First-principles data

BHBr$_2$* → BBr$_2$* + H* on Mo(110)
functional: harmonic transition-state theory on rev-vdW-DF2
remark: this method missed its lab check on barriers; only an estimate, as no saddle converged; a reactant or product has no intact minimum; further bonds break past the saddle
log10 k$_{fwd}$ (s⁻¹) at 200 °C: 8.8
log10 k$_{fwd}$ (s⁻¹) at 300 °C: 9.6
log10 k$_{fwd}$ (s⁻¹) at 400 °C: 10.3
log10 of the reaction probability per gas-surface collision at 300 °C: 0.0

V_O in a-InGaZnO$_4$ (cooling rate 3 K/ps), site-averaged
functional: DD-PBE0
remark: a learned potential made the glass; not checked against measurements
minimum activation energy for a single vacancy jump, charge state +2: 0.69 eV

amorphous SiO2 with 4.1 OH per nm², reaction [C4H9O3P]H* + Mo(NtBu)2(NMe2)2 → [C4H9O3P]Mo(NtBu)2(NMe2)* + HNMe2 (Mo(NtBu)2(NMe2)2 = bis(tert-butylimido)bis(dimethylamido)molybdenum) at a full inhibitor layer of butylphosphonic acid (bound by BuPO3H2 + OH* → PC4H10O3* + H2O; 3.4 per nm²), less one molecule per cell,, 1.45 nm² cell, gas at 10 Pa
functional: transition-state theory on r2SCAN+rVV10
remark: not checked against measurements; a chelated product may be lower; one patch of a glass that a learned potential made; the slab has a lower form; with estimated vibrations
Arrhenius-form activation energy for release of the gaseous product from the surface at 250 °C: 1.20 eV
lg(A/s⁻¹), desorption of the gaseous product, T = 250 °C: 19.6
base-10 logarithm of the product desorption rate constant in s⁻¹ at 250 °C: 8.0

anatase TiO$_2$ (I4$_1$/amd, #141), Al-for-Ti substitution, charge 0, spin 1/2, about Cs symmetry, nucleus: Al with 6 O at 1.85 to 1.94 Å, part of the defect, 1.94 Å from the atom with the most spin
functional: r2SCAN on HSE06 geometries
remark: a lower, rearranged state exists; the isotropic part lacks core polarization
²⁷Al isotropic hyperfine coupling constant: -17.3 MHz
²⁷Al dipolar hyperfine coupling b (A$_∥$ = a$_{iso}$ + 2b): 0.93 MHz

Cu (Fm-3m), cleavage through a sheet of interstitial H in the (111) plane, 6.03 H per nm² or 1 per 3 primitive cells of the plane, neutral cell, cut between atomic planes 2.06 Å apart, with H in the crystal before cleaving
functional: r²SCAN
QTAIM atomic charge q(H): -0.27 e
d$_{min}$(H-Cu): 1.829 Å
sheet-normal dilatation: 0.10 Å

cubic Si (Fd$\bar{3}$m, #227), interstitial lithium at an extrinsic stacking fault (ESF) on the (111) plane, q = +1
functional: HSE06 on r2SCAN geometries (VASP)
remark: not checked against measurements
segregation energy at the most favorable site in or next to the fault (negative if bound): -0.122 eV

the aqueous cleavage of the Ge-O bond of GeCl2(OH)-OGeH3 (a cluster model of GeO2) by HF2⁻, 3 further explicit waters, etchant at 1 mol/L, associative path
functional: ωB97M-V/SMD//B3LYP-D4
remark: this method missed its lab check
relative electronic energy of the product complex (separated reactants set to zero): -79.9 kJ/mol

formation of Ti(N(CH$_3$)$_2$)2Cl* and Al(CH$_3$)$_2$Cl$_2$* from Ti(N(CH$_3$)$_2$)2Cl$_2$* and Al(CH$_3$)$_2$Cl* on the Al termination of γ-TiAl(110)
functional: harmonic transition-state theory on optB88-vdW//rev-vdW-DF2
remark: the same calculation in rev-vdW-DF2 missed its lab check on barriers; close to its periodic image, so may depend on the cell's size; further bonds break past the saddle
log10 of the forward reaction rate per site in s⁻¹ at unit coverages and 200 °C: 3.4
log10 of the forward reaction rate per site in s⁻¹ at unit coverages and 300 °C: 5.0
log10 of the forward reaction rate per site in s⁻¹ at unit coverages and 400 °C: 6.1
log10 of the reverse rate coefficient in s⁻¹ per surface site at 300 °C, for unit coverages of the reacting species: 3.7